[r2SCAN+SOC] Ni2IrPt (space group P4/mmm): magnetic anisotropy constant = -6.21 MJ/m³, magnetic anisotropy energy = -0.99 meV per magnetic atom
[r2SCAN+rVV10] BaAuP (space group P2_13): quadrupole coupling size (Au) = 796 MHz, highest NQR line (Au) = 398 MHz